DFT results

At the r2SCAN level, brookite titanium dioxide in #61 shows a hole effective mass m_h* harmonically averaged over directions of 1.503 mₑ. In experiments on TiO2 (anatase, I41/amd), the hole mass is 0.8 m_e.
According to rev-vdW-DF2, SiH8 in I-4m2 (at 2 GPa) has a hole effective mass m_h* harmonically averaged over directions of 1.828 mₑ.
According to r2SCAN, tetragonal KAlSiO4 in #82 (under biaxial strain of -1.5% in the (001) plane) has a hole effective mass m_h* harmonically averaged over directions of 2.532 mₑ, a median optical transition energy of 13.86 eV, an elastic strain energy of 2.578 meV atom⁻¹ and a mean in-plane stress σ_∥ (positive = tensile) of -1.606 GPa.
At the r2SCAN level, monoclinic HAlSeO5 in #15 (fixed HAlSO5 cell) (remark: doubtful) shows a hole effective mass m_h* harmonically averaged over directions of 2.892 mₑ.